Simulation summary

r²SCAN predicts that sodium hexachlorozirconate [#58] has a net spin moment of 0.00 μB/atom.
r²SCAN gives TlMo4O6 [#127] a net spin moment of 0.00 μB/atom.
r²SCAN+U gives LiCrO(SO4) [#2] a net spin moment of 0.00 μB/atom.
r²SCAN predicts that MnCoIrGe [P42/mmc] has a net spin moment of 1.25 μB/atom.
r²SCAN gives Th4BC2 [#139] a net spin moment of 0.00 μB/atom.
HSEsol gives KMg2AlS4 [#121] a net spin moment of 0.00 μB/atom.
r²SCAN+D4 predicts that zirconium trichloride [#62] has a net spin moment of 0.00 μB/atom.
GGA-PBE gives Ba2AuAs [#225] a net spin moment of 0.00 μB/atom.
r²SCAN+rVV10 predicts that ordered FeSe0.5S1.5 [#6] has a net spin moment of 0.00 μB/atom.
r²SCAN+rVV10 predicts that ThRuSe3 [#62] has a net spin moment of 0.00 μB/atom.
r²SCAN+rVV10 gives RbAgPo [Pnma] a net spin moment of 0.00 μB/atom.
r²SCAN+rVV10 gives Rb2LiVO4 [Cmc21] a net spin moment of 0.00 μB/atom.
r²SCAN+U+rVV10 gives Li4MnCl5 [P4/nmm] a net spin moment of 0.00 μB/atom.
r²SCAN predicts that Li2Sn [#191] has a net spin moment of 0.00 μB/atom.
r²SCAN gives Hf3Al3C5 [#194] a net spin moment of 0.00 μB/atom.
r²SCAN+rVV10 predicts that MnFeSe2 [#8] has a net spin moment of 0.00 μB/atom.